Calculations on Zn$_5$S$_3$Se$_2$ (R3m) with HSE06 yield a theoretical E$_g$ (direct) of 2.618 eV.
Calculations on Ga$_3$Al$_2$P$_2$Bi$_3$ (R3m) with OFR2 (remark: doubtful: it includes the strain energy of another functional's geometry) yield an enthalpy of formation of -0.1 eV atom⁻¹.
With rMGGAC, we obtain for AgH$_4$MoNSe$_4$ (I$\bar{4}$) (at the lattice parameters of AgH$_4$MoNS$_4$) a theoretical band gap E$_g$ of 1.2 eV.
With PBEsol+D3, we obtain for CsC2O2 (C2/m) a theoretical E$_g$ (direct) of 2.773 eV.
With PBEsol, we obtain for La2FeZnO6 (R-3) (at 20 GPa) an average volume per atom of 10 A^3/atom.
Calculations on IrO2 (P42/mnm) (-1% uniaxial strain along [100]) with PBEsol yield a λ of 0.155 and a conduction-electron mean free path at room temperature of 16.49 nm.
With LDA, we obtain for InCu$_2$ (Cmcm) an electronic DOS in a window of about ±0.2 eV centered on the Fermi energy of 0.279 states/eV per atom.
Experimentally, HfO2 (monoclinic, P21/c) at ambient pressure has a thermal conductivity of 1.14 W/(m K). Experimentally, HfO2 (phase not stated) at ambient pressure has a thermal conductivity of 1.7 W/(m K) and a thermal conductivity of 1.14 W/(m K) (298 to 698 K). With r²SCAN, we obtain for t-HfO$_2$ (P = 7.5 GPa) (remark: doubtful: two programs disagree under PBEsol) a directionally averaged lattice thermal conductivity κ$_L$ at room temperature of 7.027 W/m-K, a phonon thermal conductivity κ$_{ph}$ in the plane normal to c at room temperature of 7.662 W/m-K, a phonon thermal conductivity along the c-axis at room temperature of 5.759 W/m-K and a mean κ$_{lat}$ of the monoisotopic crystal at room temperature of 7.036 W/m-K.
With AM05, we obtain for VTi$_3$C$_2$N$_2$ (R$\bar{3}$m) an average volume per atom of 9 A^3/atom.
With PET-OMAD-S (machine-learned potential), we obtain for ZnCdHg$_2$Te$_4$ (I$\bar{4}$) (remark: without LO-TO splitting) a top zone-centre optical mode of 174 cm^-1.
Calculations on GaB$_2$NAs$_2$ (P3m1) (P = 6 GPa) with HSE06 yield a ΔV/V$_0$ of -3.615 %.
Calculations on Pt3Au5 (R-3m) with r²SCAN yield a phonon-limited basal-plane resistivity at room temperature of 5.410 μΩ cm, a c-axis ρ$_e$-ph at room temperature of 3.811 μΩ cm, a λ of 0.169 and a conduction-electron mean free path at room temperature of 23.29 nm.
Calculations on KCa2InBr6 (R3) with PBEsol yield a lowest ω$_{opt}$(Γ) (< 0 if imaginary) of 37.48 cm^-1, an average high-frequency dielectric constant of 3.481, a n$_{avg}$ (long-wavelength limit, mean over directions) of 1.866 and an optical birefringence (extraordinary minus ordinary) of -0.033.
Calculations on Mo$_2$Zr$_3$TiC$_3$ (P3m1) with PBEsol yield a lowest ω$_{opt}$(Γ) (< 0 if imaginary) of -42.86 cm^-1.
Calculations on Au$_5$Pt (Cmmm) with HSE06 yield an average volume per atom of 17 A^3/atom.
With PBEsol, we obtain for BiCa$_2$ScO$_6$ (R3) (shear strain of +3.38% between the [0001] and [11$\bar{2}$0] directions) an energy relative to the unstrained structure of 3.251 meV per atom and a shearing stress (τ) of 2.340 GPa.
With PBEsol, we obtain for WCo3Al2 (P4/mmm) an electronic DOS in a window of about ±0.2 eV centered on the Fermi energy of 0.461 states/eV per atom, a Hill-averaged shear modulus G$_H$ of 142.9 GPa, a VRH Young's modulus of 355.4 GPa, a second-order elastic constant C$_{11}$ of 425.8 GPa, a second-order elastic constant C$_{12}$ of 122.5 GPa and a second-order elastic constant C$_{13}$ of 159.4 GPa.
Calculations on K$_3$HF$_2$ (Immm) with RS-DDH yield a theoretical band gap E$_g$ of 7.7 eV.
With HSE06, we obtain for Mo$_2$MgS$_4$ (Fd$\bar{3}$m) a lowest ω$_{opt}$(Γ) (< 0 if imaginary) of -525.2 cm^-1.
With r²SCAN, we obtain for CrVNb$_4$C$_2$N$_4$ (Cm) (-1.5% isotropic strain within the (100) plane) a lowest ω$_{opt}$(Γ) (< 0 if imaginary) of 181.3 cm^-1.
With MACE-MPA-0 (machine-learned potential), we obtain for Pt$_3$Mo (I4/mmm) an average volume per atom of 15 A^3/atom.
With HSE06, we obtain for MgZrNi4 (F-43m) a lowest ω$_{opt}$(Γ) (< 0 if imaginary) of 97.98 cm^-1.
With LDA, we obtain for GaIn$_5$P$_4$Sb$_2$ (P3m1) (remark: doubtful: it includes the strain energy of another functional's geometry) an enthalpy of formation of -0.1 eV atom⁻¹.
Calculations on Au2AgCu (Immm) with HSE06 yield an enthalpy of formation of 0.0 eV atom⁻¹.